Computed values

Task: estimate the G0W0@ωB97X-D3(BJ)//ωB97X-D3(BJ) result for gaseous SeCl(NHtBu) (name: (tert-butylamido)chloroselenium).
Answer: binding energy of the occupied level numbered 1 from the HOMO, degenerate sets counted once 8.8 eV, binding energy of the occupied level numbered 2 from the HOMO, degenerate sets counted once 9.8 eV, binding energy of the occupied level numbered 3 from the HOMO, degenerate sets counted once 11.1 eV, binding energy of the occupied level numbered 4 from the HOMO, degenerate sets counted once 11.8 eV, binding energy of the occupied level numbered 5 from the HOMO, degenerate sets counted once 12.3 eV and binding energy of the occupied level numbered 6 from the HOMO, degenerate sets counted once 13.0 eV